Calculated properties

Calculations on P42/nmc La:HfO2 (12.5% La on the cation sublattice, 3.12% compensating V_O on the O sublattice, dopants filling adjacent (010) cation planes in sequence, indexed in the polar-phase cell) (Hf28La4O62 cell at its equilibrium lattice parameters) with HSE (remark: not checked against measurements; the tetragonal cell is distorted, and is tetragonal only on average) yield a shortest edge length of the pseudo-cubic unit cell of 5.142 angstrom, a median of the three pseudocubic lattice parameters of 5.166 angstrom and a length of the longest pseudocubic cell edge of 5.178 angstrom.
Calculations on a vacuum-separated HfO2 (100) slab containing 6 cation planes and constructed from the non-centrosymmetric orthorhombic structure (space group Pca2_1) (polar c axis, coverage of 4 H2O per 25 Å² on each face) with PBEsol on r2SCAN+rVV10 geometries (remark: the same calculation in r2SCAN+rVV10 missed its lab check; the bare film is only metastable) yield an energy of adsorption on the initially bare film, per H2O (negative when energetically favoured) of -1.074 eV.
With detailed balance with unit sticking on rev-vdW-DF2, we obtain for HiPr-amd adsorbed on Ni/Si-terminated NiSi(010) (axes b < a < c) (HiPr-amd: N,N'-diisopropylacetamidine) (remark: this method missed its lab check on binding energies) a lg(k_des/s⁻¹) at T = 200 °C of -3.5, a lg(k_des/s⁻¹) at T = 300 °C of 0.7 and a lg(k_des/s⁻¹) at T = 400 °C of 3.6.
With r²SCAN, we obtain for substitutional B on the Ta site in amorphous Ta39Al14N47 (unweighted average over sites) (remark: not checked against measurements; a learned potential made the glass; some hops don't start from their lowest state; sites were chosen for an easy hop of the host's atom) a migration barrier into a neighboring Ta vacancy of 0.78 eV.
With HSE06 + one-dimensional multiphonon theory, we obtain for Co replacing Ge in rutile germanium dioxide (P42/mnm, tetragonal) (net magnetization 1 μB (q = 0), 0 μB (q = -1)) (remark: other routes probably dominate; depends on where the coupling is taken; such values missed their lab check badly, and real capture can be far faster) a direct multiphonon hole capture cross-section at 300 K, charge state -1 of 6.9e-15 cm², a direct multiphonon hole capture cross-section at 150 K, charge state -1 of 1.2e-14 cm², a direct multiphonon hole capture cross-section at 450 K, charge state -1 of 5.4e-15 cm², a nonradiative hole capture coefficient at 300 K, direct multiphonon emission, for a centre initially in charge state -1 of 7.1e-08 cm³/s and a thermal activation energy of σ_p near 300 K, hole capture by the defect in charge state -1 of -0.02 eV.
With PBE0-D3(BJ)/SMD//B3LYP-D4, we obtain for aqueous OH⁻ attack on the Si-H bond of SiH(SiH3)2-H, a cluster model of silicon, in the presence of N(CH3)4⁺ (3 additional explicit water molecules, 1 M preassociated etchant, associative pathway) (remark: this method missed its lab check; rough, as its top isn't a saddle) a log10 k (Eyring, per bond, k in s⁻¹, 25 °C, 1 M preassociated etchant) of 0.4.
With PBEsol on r2SCAN+rVV10 geometries, we obtain for a vacuum-separated Hf0.5Zr0.5O2 (100) slab containing 6 cation planes and constructed from the non-centrosymmetric orthorhombic structure (space group Pca2_1) (polar direction c, Hf/Zr/Hf/Zr plane sequence, each surface loses 1 O per 26 Å² cell and gains 2 Cl per O lost) (remark: not checked against measurements) a vacuum level difference between the polar faces (positive minus negative) of -0.49 eV.
Calculations on the aqueous conversion of [Co(C7H6N2)(OH)(H2O)3]⁺ (trigonal bipyramidal, quartet, ligand bound by 1 ring N, protonated at ring N) to [Co(C7H5N2)(H2O)5]⁺ (octahedral, quartet, ligand bound by 1 ring N) (balanced by liquid water; ligand, in any protonation state: benzimidazole) with LC-ωPBE-D3(BJ)/SMD//B3LYP-D4 with no outer waters (remark: not checked against measurements) yield a ΔG⦵ at 25 °C of 18.0 kJ mol⁻¹.